r2SCAN+rVV10 gives the reaction B(CH3)3(g) → B(CH3)2* + CH3* (dissociative adsorption) at two neighbouring rebonded atoms at a step's foot (bare Si and bare Si) on otherwise hydrogen-covered silicon (001)-(2×1) surface with SB steps in the rebonded configuration (4.73 nm² cell) a R(B-Si) in the transition-state geometry, new bond of 2.12 Å, a R(C-Si) in the transition-state geometry, new bond of 2.29 Å, a R(B-C) in the transition-state geometry, bond broken of 1.80 Å and a lower bound on the imaginary mode frequency at the first-order saddle point of 449 1/cm.
RPBE on r2SCAN geometries predicts that Al solute in WSi₂ (tungsten disilicide) in I4/mmm (rich limits set by the pure elements or spontaneous vacancies, ignoring other compounds) (remark: the same calculation in r2SCAN missed its lab check; may not be converged with the cell's size; this route is in doubt) has a W-rich equilibrium activation enthalpy of diffusion via V_Si, with its most stable site as the zero of energy of 2.10 eV and an equilibrium activation energy Q for diffusion via Si vacancies in the Si-rich limit, measured from its lowest-energy site of 2.56 eV.
PBEsol + Boltzmann transport with a constant mean free path gives Li5Tl2 in R-3m (r2SCAN structure) (remark: not checked against measurements) a transverse Lorentz-force magnetoresistance Δρ/ρ (mean over three axes, B × MFP = 100 T nm) of 1.4 %, a transverse Lorentz-force magnetoresistance Δρ/ρ (mean over three axes, B × MFP = 1000 T nm) of 39 %, a longitudinal orbital MR (three-axis average, field × mean free path = 100 T nm) of 0.52 % and a longitudinal orbital MR (three-axis average, field × mean free path = 1000 T nm) of 16 %.
ωB97M-V//PBE0-D3(BJ) gives the gas-phase reaction Al(C2H5)2F → AlH(C2H5)F + C2H4 (remark: this method missed its lab check on main-group barriers) an activation enthalpy at 298 K (one step) of 143.2 kJ/mol.
r2SCAN+rVV10 gives a free-standing (011) film of 6 cation layers cut from polar orthorhombic (Pca21) Hf0.5Zr0.5O2 (polar axis c, Hf and Zr in alternate planes, with 1 × (F⁻ added on the positive face and O replaced by F on the negative face) per 37 Å² cell) (remark: not checked against measurements) a tensile surface stress along the 5.25 Å in-plane lattice vector (compression negative) of -0.25 N/m, a surface stress σs perpendicular to the 5.25 Å cell vector (negative if compressive) of 3.91 N/m and an absolute off-diagonal component of the surface stress tensor, with one axis along the 5.25 Å cell edge of 0.15 N/m.
HSE06 predicts that interstitial O in a stack of amorphous HfO₂ between W(110) electrodes with 6.2 more O per nm² (8.5 Å from the electrode's outer plane at interface 1, in the amorphous HfO2, 8.8×10¹³ per cm²) (remark: one site in one model; includes a wider rearrangement of the stack; a lone defect's would differ; only one void was searched; not checked against measurements) has an E_form (EF = electrode Fermi level, μ referenced to molecular O₂) of -3.52 eV.
r2SCAN+rVV10 predicts that polar orthorhombic (Pca21) ZrO2 with Ba on 3.12% of the cation sites and compensating vacancies on 1.56% of the O sites ((111) film at +3% biaxial strain, one quasi-random Zr31BaO63 cell, uniform polarization reversal through the tetragonal structure) (remark: not checked against measurements; the tetragonal structure is distorted; the reversed state isn't stable) has an Eb to reach the tetragonal phase of 13.2 meV per formula unit.
LDA on r2SCAN geometries gives the I1 stacking fault on (0001) in ZnS in P63mc an electron potential energy discontinuity at the fault, positive if higher on the cation-face side of -0.004 eV.
transition-state theory on r2SCAN+rVV10 predicts that the reaction Ru(EtCp)2 → C14H17Ru* + H* (by C-H scission; Ru(EtCp)2 = bis(ethylcyclopentadienyl)ruthenium) at a full inhibitor layer of HCOOH (bound by HCOOH → CHO2* + ½ H2; 7.6 per nm²) on clean Ru(0001) (1.57 nm² cell, gas at 10 Pa) (remark: not checked against measurements; from a constrained structure, not a true saddle; with estimated vibrations) has an activation energy of the reaction from the adsorbed state, from the local Arrhenius slope at 250 °C of 3.03 eV, a base-10 logarithm of the Arrhenius A factor for reaction from the adsorbed precursor state in s⁻¹ at 250 °C of 12.8, a log10 of the rate constant from the adsorbed state in s⁻¹ at 250 °C of -16.3 and a log10 of the reactive sticking coefficient at 250 °C of -26.8.
HSE06 gives substitutional boron on the hafnium site (B_{Hf}) in m-hafnium oxide (remark: a further charge may be stable; not checked against measurements) a most positive thermodynamically stable charge state of 3 e and a lowest stable charge state of -1 e.
PBEsol predicts that substitutional platinum on the silicon site (Pt_{Si}) in beta-silicon nitride (charge -4, Pt relaxed off the site) has a closest Pt···Si contact distance among Si atoms adjacent to Pt or to its site before relaxation of 2.28 Å, a longitudinal spring constant between platinum and its nearest silicon atom among the neighbors of its relaxed and initial positions of 11.3 eV/Å², a distance r(Pt–Si) to the 2nd nearest of the Si atoms adjacent to Pt or to its site before relaxation of 2.39 Å, a k_stretch(Pt–Si) for the 2nd nearest Si neighbouring Pt or its starting site of 5.6 eV/Å², an interatomic distance between Pt and the 4th nearest of the nitrogen atoms neighboring it or its starting position of 2.44 Å and a stretching constant k(Pt–N) for the 4th nearest N among atoms neighboring Pt or its starting site of 0.4 eV/Å².
ωB97X-D3(BJ) predicts that gaseous GeHBr⁺ (doublet, cation of: bromogermylene) has a zero-point energy of 0.179 eV.